r2SCAN+rVV10 run on Np3PaRb4Te8 (R-3m) finished: Rb 4p orbital occupancy per atom = 6.0, EF-referenced center of mass of the occupied Rb 4p partial DOS = -12.63 eV, Pa 6d orbital occupancy per atom = 2.4, Pa 5f orbital occupancy per atom = 1.9, EF-referenced center of mass of the occupied Pa 5f partial DOS = -0.77 eV, Np 6d orbital occupancy per atom = 2.0
DFT-r2SCAN run on CoPtSn4 (R-3m) finished: Co 3d orbital occupancy per atom = 8.1, EF-referenced center of mass of the occupied Co 3d partial DOS = -1.51 eV, Pt 5d orbital occupancy per atom = 9.0, EF-referenced center of mass of the occupied Pt 5d partial DOS = -4.05 eV, Sn 5s orbital occupancy per atom = 1.4, EF-referenced center of mass of the occupied Sn 5s partial DOS = -7.75 eV
r2SCAN+U run on Fe5Sn(PO4)6 (R3) finished: Fe 3d orbital occupancy per atom = 5.7, normalized first moment of the occupied Fe 3d projected density of states about the VBM = -6.17 eV, Sn 5s orbital occupancy per atom = 0.6, normalized first moment of the occupied Sn 5s projected density of states about the VBM = -9.63 eV, Sn 5p orbital occupancy per atom = 0.9, normalized first moment of the occupied Sn 5p projected density of states about the VBM = -7.08 eV
DFT-r2SCAN run on CoFe3 (C2/m) finished: Fe 3d orbital occupancy per atom = 6.8, EF-referenced center of mass of the occupied Fe 3d partial DOS = -2.50 eV, Co 3d orbital occupancy per atom = 7.7, EF-referenced center of mass of the occupied Co 3d partial DOS = -2.77 eV
r2SCAN+rVV10 run on C16H16O14U (P-1) finished: C 2p orbital occupancy per atom = 2.5, normalized first moment of the occupied C 2p projected density of states about the VBM = -4.93 eV, O 2p orbital occupancy per atom = 4.7, normalized first moment of the occupied O 2p projected density of states about the VBM = -3.88 eV
DFT-r2SCAN run on sodium orthosilicate (Na4SiO4) (P-1) finished: Si 3p orbital occupancy per atom = 0.9, normalized first moment of the occupied Si 3p projected density of states about the VBM = -3.16 eV, O 2p orbital occupancy per atom = 5.3, normalized first moment of the occupied O 2p projected density of states about the VBM = -1.59 eV
r2SCAN+rVV10 run on C20H28N6O6S2 (P-1) finished: N 2p orbital occupancy per atom = 4.2, normalized first moment of the occupied N 2p projected density of states about the VBM = -5.55 eV, S 3p orbital occupancy per atom = 1.4, normalized first moment of the occupied S 3p projected density of states about the VBM = -6.94 eV
DFT-r2SCAN run on UCd2PbO6 (R-3) finished: U 6d orbital occupancy per atom = 1.8, normalized first moment of the occupied U 6d projected density of states about the VBM = -3.71 eV, U 5f orbital occupancy per atom = 2.5, normalized first moment of the occupied U 5f projected density of states about the VBM = -2.20 eV, O 2p orbital occupancy per atom = 4.8, normalized first moment of the occupied O 2p projected density of states about the VBM = -2.47 eV
DFT-r2SCAN run on LaPdZn (Pnma) finished: Zn 3d orbital occupancy per atom = 9.9, EF-referenced center of mass of the occupied Zn 3d partial DOS = -7.25 eV
DFT-r2SCAN run on In2RhBa6 (P21/c) finished: Ba 5p orbital occupancy per atom = 6.0, EF-referenced center of mass of the occupied Ba 5p partial DOS = -14.22 eV, Rh 4d orbital occupancy per atom = 9.1, EF-referenced center of mass of the occupied Rh 4d partial DOS = -1.97 eV, In 5s orbital occupancy per atom = 1.7, EF-referenced center of mass of the occupied In 5s partial DOS = -4.86 eV
DFT-r2SCAN run on La2Rh4Ga3 (Cmce) finished: La 5d orbital occupancy per atom = 2.1, EF-referenced center of mass of the occupied La 5d partial DOS = -2.81 eV, La 4f orbital occupancy per atom = 0.2, EF-referenced center of mass of the occupied La 4f partial DOS = -1.91 eV, Rh 4d orbital occupancy per atom = 8.4, EF-referenced center of mass of the occupied Rh 4d partial DOS = -2.37 eV
DFT-r2SCAN run on Ir4La3Si4 (Immm) finished: Si 3p orbital occupancy per atom = 2.8, EF-referenced center of mass of the occupied Si 3p partial DOS = -3.71 eV
DFT-r2SCAN run on Cd4Na3F12 (Im-3) finished: Cd 4d orbital occupancy per atom = 9.9, EF-referenced center of mass of the occupied Cd 4d partial DOS = -5.11 eV, F 2p orbital occupancy per atom = 5.7, EF-referenced center of mass of the occupied F 2p partial DOS = -1.82 eV
r2SCAN+rVV10 run on C20H13ClS (P-1) finished: C 2p orbital occupancy per atom = 3.1, H 1s orbital occupancy per atom = 0.7, normalized first moment of the occupied H 1s projected density of states about the VBM = -6.43 eV, S 3p orbital occupancy per atom = 4.0, normalized first moment of the occupied S 3p projected density of states about the VBM = -3.43 eV, Cl 3p orbital occupancy per atom = 5.1
DFT-r2SCAN run on KCO2N5 (P21/c) finished: K 3p orbital occupancy per atom = 6.0, normalized first moment of the occupied K 3p projected density of states about the VBM = -10.62 eV, C 2p orbital occupancy per atom = 2.1, normalized first moment of the occupied C 2p projected density of states about the VBM = -4.54 eV, O 2p orbital occupancy per atom = 4.4, normalized first moment of the occupied O 2p projected density of states about the VBM = -2.93 eV
r2SCAN+U run on lithium cerium tetraphosphate (LiCeP4O12) (C2/c) finished: Ce 5d orbital occupancy per atom = 1.0, normalized first moment of the occupied Ce 5d projected density of states about the VBM = -6.09 eV, Ce 4f orbital occupancy per atom = 1.2, normalized first moment of the occupied Ce 4f projected density of states about the VBM = -0.21 eV, P 3p orbital occupancy per atom = 1.0, normalized first moment of the occupied P 3p projected density of states about the VBM = -7.70 eV
DFT-r2SCAN run on Sc4NBrCl4 (C2/m) finished: Cl 3p orbital occupancy per atom = 5.4, EF-referenced center of mass of the occupied Cl 3p partial DOS = -6.43 eV
DFT-r2SCAN run on Sn5Fe2Hf4 (P2/m) finished: Sn 5p orbital occupancy per atom = 2.7, EF-referenced center of mass of the occupied Sn 5p partial DOS = -3.68 eV
DFT-r2SCAN run on Hg2PbCs3F9 (P-3m1) finished: Cs 5p orbital occupancy per atom = 6.0, normalized first moment of the occupied Cs 5p projected density of states about the VBM = -7.00 eV, Pb 6s orbital occupancy per atom = 1.8, normalized first moment of the occupied Pb 6s projected density of states about the VBM = -5.21 eV, Pb 6p orbital occupancy per atom = 0.7, normalized first moment of the occupied Pb 6p projected density of states about the VBM = -4.36 eV
DFT-r2SCAN run on LiSb3O4I2 (Amm2) finished: Sb 5s orbital occupancy per atom = 1.7, normalized first moment of the occupied Sb 5s projected density of states about the VBM = -7.34 eV, Sb 5p orbital occupancy per atom = 1.6, normalized first moment of the occupied Sb 5p projected density of states about the VBM = -4.61 eV, O 2p orbital occupancy per atom = 5.0, normalized first moment of the occupied O 2p projected density of states about the VBM = -4.42 eV
r2SCAN+rVV10 run on C6H10N2O2 (P-1) finished: N 2p orbital occupancy per atom = 3.7, normalized first moment of the occupied N 2p projected density of states about the VBM = -4.92 eV
DFT-r2SCAN run on SnZn2K4Ge (Amm2) finished: Sn 5p orbital occupancy per atom = 4.1, normalized first moment of the occupied Sn 5p projected density of states about the VBM = -1.22 eV, Ge 4s orbital occupancy per atom = 1.7, normalized first moment of the occupied Ge 4s projected density of states about the VBM = -7.66 eV, Ge 4p orbital occupancy per atom = 4.0, normalized first moment of the occupied Ge 4p projected density of states about the VBM = -1.35 eV
DFT-r2SCAN run on AuPd6Pu (P4/mmm) finished: Pu 6d orbital occupancy per atom = 2.7, EF-referenced center of mass of the occupied Pu 6d partial DOS = -3.22 eV, Pu 5f orbital occupancy per atom = 5.1, EF-referenced center of mass of the occupied Pu 5f partial DOS = -1.67 eV, Pd 4d orbital occupancy per atom = 9.3, EF-referenced center of mass of the occupied Pd 4d partial DOS = -2.57 eV
DFT-r2SCAN run on MgPd6P (R-3) finished: Pd 4d orbital occupancy per atom = 9.3, EF-referenced center of mass of the occupied Pd 4d partial DOS = -2.95 eV, P 3p orbital occupancy per atom = 3.2, EF-referenced center of mass of the occupied P 3p partial DOS = -5.92 eV
DFT-r2SCAN run on SnIrNi2 (P4/mmm) finished: Sn 5p orbital occupancy per atom = 2.8, EF-referenced center of mass of the occupied Sn 5p partial DOS = -4.73 eV
DFT-r2SCAN run on Ga2InAuLa (Imm2) finished: Ga 4p orbital occupancy per atom = 2.2, EF-referenced center of mass of the occupied Ga 4p partial DOS = -3.18 eV
DFT-r2SCAN run on GaCo3Gd3 (Cmcm) finished: Ga 4s orbital occupancy per atom = 1.2, EF-referenced center of mass of the occupied Ga 4s partial DOS = -6.87 eV, Ga 4p orbital occupancy per atom = 2.5, EF-referenced center of mass of the occupied Ga 4p partial DOS = -2.48 eV
DFT-r2SCAN run on TiHfAs2Te2 (Imm2) finished: As 4p orbital occupancy per atom = 3.6, EF-referenced center of mass of the occupied As 4p partial DOS = -3.20 eV, Te 5s orbital occupancy per atom = 1.8, EF-referenced center of mass of the occupied Te 5s partial DOS = -11.54 eV, Te 5p orbital occupancy per atom = 4.2, EF-referenced center of mass of the occupied Te 5p partial DOS = -3.22 eV
DFT-r2SCAN run on Pt5TaTi6 (P2/m) finished: Ti 3d orbital occupancy per atom = 2.8, EF-referenced center of mass of the occupied Ti 3d partial DOS = -2.20 eV, Ta 5d orbital occupancy per atom = 4.3, EF-referenced center of mass of the occupied Ta 5d partial DOS = -1.62 eV, Pt 5d orbital occupancy per atom = 8.9, EF-referenced center of mass of the occupied Pt 5d partial DOS = -4.20 eV
DFT-r2SCAN run on KNi2In9 (P6/mmm) finished: K 3p orbital occupancy per atom = 6.0, EF-referenced center of mass of the occupied K 3p partial DOS = -15.60 eV, Ni 3d orbital occupancy per atom = 8.9, EF-referenced center of mass of the occupied Ni 3d partial DOS = -2.20 eV, In 5s orbital occupancy per atom = 1.2, EF-referenced center of mass of the occupied In 5s partial DOS = -5.59 eV
DFT-r2SCAN run on Sn2NiSc6 (P-62m) finished: Sc 3d orbital occupancy per atom = 1.9, EF-referenced center of mass of the occupied Sc 3d partial DOS = -1.44 eV, Ni 3d orbital occupancy per atom = 8.8, EF-referenced center of mass of the occupied Ni 3d partial DOS = -2.22 eV, Sn 5s orbital occupancy per atom = 1.4, EF-referenced center of mass of the occupied Sn 5s partial DOS = -7.83 eV
DFT-r2SCAN run on Zr2BiBa3O9 (P-3m1) finished: Zr 4d orbital occupancy per atom = 1.8, EF-referenced center of mass of the occupied Zr 4d partial DOS = -4.41 eV, O 2p orbital occupancy per atom = 5.1, EF-referenced center of mass of the occupied O 2p partial DOS = -3.39 eV